First-principles data

| compound | symmetry | system | theory | remark | result | measured |
|---|---|---|---|---|---|---|
| B-Nb2O5 | - | Pb dopant on a Nb site (Pb_Nb), substituted fraction x = 1/8 | LDA | - | calculated largest eigenvalue gap in the neighborhood of the Fermi level 2.124 eV; calculated energy separation between the highest filled and lowest empty states 0.150 eV | undoped Nb2O5 (phase not stated): band gap 3.4 eV (approximate) |
| tetragonal Fe3Co5 | P4mm, no. 99 | Ga dopant on a Co site (Ga_Co) (site 1 of 5), substituted fraction x = 1/20 | r²SCAN | - | lattice parameter along the a axis 2.823 angstrom; lattice parameter c 11.41 angstrom; average distance from the impurity site to the 8 nearest atoms 2.494 angstrom; change in cell volume per atom 0.750 % | - |
| orthorhombic CdZn3Se2Te2 | Pmm2, no. 25 | neutral missing Zn atom (V_Zn) (next to 4 Se), 32-atom supercell | r²SCAN | - | calculated largest eigenvalue gap in the neighborhood of the Fermi level 1.514 eV; calculated energy separation between the highest filled and lowest empty states 0.000 eV | - |
| hexagonal La6RuSn2 | P-62m, no. 189 | (10-10) slab, 14.5 Å thick film | HSE06 | doubtful: it includes the strain energy of another functional's geometry | surface energy 0.8 J/m^2 | - |